DFT results

| Formula | Symmetry | System | Functional | Remark | Calculated bandgap energy [eV] | measured |
|---|---|---|---|---|---|---|
| Cs2BiOF5 | I4mm | - | DD-RSH-CAM | - | 7.40 | - |
| Ru4Al3In9 | P1, No. 1 | - | HSE06 | - | 0.22 | - |
| ScSi2NbO8 | I-4, No. 82 | - | HSE06 | - | 4.40 | - |
| GaBP2 | R3m, No. 160 | (10-10) in-plane biaxial strain of +1.5% | PBEsol | doubtful: the gap is so narrow that the bands may be crossed or inverted | 0.11 | - |
| Sc2ZnO4 | R3m, No. 160 | at 4 GPa | SOGGA11 | - | 3.26 | - |
| InGa2AsSb2 | Cm, No. 8 | - | LDA | - | 0.00 | - |
| Pb3Ge3Si2 | Pmm2 | - | M06-SX | - | 0.00 | - |
| Ti2Mo | Fmmm, No. 69 | keeping the V2Mo lattice | HSE06 | - | 0.00 | - |
| K2Mg2SbP | P4mm | 1 + 1 superlattice | HLE17 | - | 1.85 | - |
| Rb2NaAgTiTe4 | C222, No. 21 | - | LDA | - | 0.74 | - |
| LaScSe2 | R-3m | on the lattice of YScSe2 | HSE06 | - | 0.00 | - |
| SrMg3O4 | Cmmm | on the lattice of CaMg3O4 | DD-r2SCANH | - | 6.93 | - |
| Ba4Sr2ZrO8 | I4/mmm, No. 139 | - | r2SCAN+D3(BJ) | - | 3.21 | - |
| platinous sulfide | P4_2/m, No. 84 | uniaxial [110] strain of -3% | PBEsol | - | 0.17 | unstrained PtS (tetragonal, B17, P42/mmc): optical gap = 0.8 eV (polycrystal) |
| Cu3In2Ge | P6/mmm | on the lattice of Ni3In2Ge | HSE06 | - | 0.00 | - |
| Ni6Zn2N | Fm-3m, No. 225 | - | r2SCAN-L | - | 0.00 | - |